DFT results

We ran rev-vdW-DF2//r2SCAN+rVV10 on hexafluoroacetylacetone (enol) adsorbed on amorphous SiO2 with 2.1 OSiMe3 and 2.1 OH per nm² (0.69 intact molecules per nm²) (remark: not checked against measurements; one small patch, and a learned potential made the glass; the surface is metastable, as it has a lower form) and found that its binding energy to the surface (negative if bound) is -0.52 eV.